DFT results

atomic phosphorus on Rh(110), 1.6 P atoms/nm², most stable site
functional: rev-vdW-DF2
frequency ν of the softest of the three localized P modes with the host held fixed: 119 1/cm
middle of the three vibrational frequencies of P (host atoms fixed): 193 1/cm
highest of the three vibrational frequencies of P (host atoms fixed): 311 1/cm